PET-OMat-S (machine-learned potential) predicts that Pb3ZrTi2O9 in #25 (biaxially strained by +0.8% in the (001) plane) has an energy relative to the unstrained structure of 0.545 meV atom⁻¹ and a ⟨σ∥⟩ (tension positive) of 0.745 GPa.
GGA-PBEsol gives GeSi5C2 in #160 (+2% (0001) biaxial strain, out-of-plane dimension fixed) (remark: doubtful) an energy relative to the unstrained structure of 5.521 meV atom⁻¹.
GGA-PBE gives Ga3PAs2 in P3m1 (+0.75% biaxial strain in the (0001) plane) an energy relative to the unstrained structure of 1.222 meV atom⁻¹ and a ⟨σ∥⟩ (tension positive) of 1.134 GPa.
non-SCC DFTB (tight binding) gives SiO2 in Cc (+3% uniaxial strain along [010]) an energy relative to the unstrained structure of 1.450 meV atom⁻¹ and a uniaxial normal stress (compression negative) of 0.859 GPa.
r²SCAN predicts that Zn2SnGeO6 in R3 (+1.5% biaxial strain in the (0001) plane) (remark: doubtful: it includes the strain energy of another functional's geometry) has an energy relative to the unstrained structure of 17.19 meV atom⁻¹.
MACE-MPA-0+D3(BJ) (machine-learned potential) predicts that Sr2TiMnO6 in #225 (+3.6% [001]/[110] shear strain) has an energy relative to the unstrained structure of 4.662 meV atom⁻¹ and a shearing stress (τ) of 3.593 GPa.
PET-OMAD-S (machine-learned potential) gives Pd5IrGeSi2 in Amm2 (+3% biaxial strain in the (010) plane) an energy relative to the unstrained structure of 11.40 meV atom⁻¹ and a ⟨σ∥⟩ (tension positive) of 4.376 GPa.
GGA-PBEsol gives Ge2Sb2SeTe4 in #8 (biaxially strained by -4.5% in the (010) plane) (remark: doubtful) an energy relative to the unstrained structure of 39.87 meV atom⁻¹.